DFT results

Q: What does r²SCAN give for an O atom (bonded to 1 In and 2 Ga at 1.83 to 2.14 Å) in amorphous InGaZnO4 cooled from the melt at 270 K/ps (melt-quench model no. 5, without defects) (remark: such values missed their lab check; a learned potential made the glass)?
A: The quadrupole coupling C_Q of ¹⁷O is 6.50 MHz and the field-gradient asymmetry η is 0.18.